Ta3Cu2 [I4/mmm], W substituting for Ta (14-fold site), 16.7% W | MS-B86bl | density of states within about 0.4 eV of the Fermi level: 0.516 states/eV per atom